First-principles data

Formula	Symmetry	Case	Functional	Result
GaAl2P3	Imm2	-2% uniaxial strain along [100]	PBEsol	energy relative to the unstrained structure 3.423 meV/atom; uniaxial stress (tension positive) -2.669 GPa
Sr2MgTeO6	C2/m, monoclinic	-	PBEsol	volume per atom 12.4 Å³/atom